{"formula": "m-HfO2", "case": "(Si_Hf–Zr_Hf) defect complex, charge +1, spin 1/2, about C1 symmetry, nucleus: O with 1 Si at 1.78 Å, 1 Hf at 2.39 Å and 1 Zr at 2.52 Å, 2.18 Å from the atom with the most spin", "xc": "DD-PBE0 on HSE06 geometries", "isotropic ¹⁷O HFCC [MHz]": -58.1, "electron–nuclear dipolar coupling constant T for ¹⁷O (A∥ = A_iso + 2T) [MHz]": -72.9, "¹⁷O quadrupole coupling constant [MHz]": 7.35, "atomic spin population (Voronoi partitioning) [electrons]": 0.450}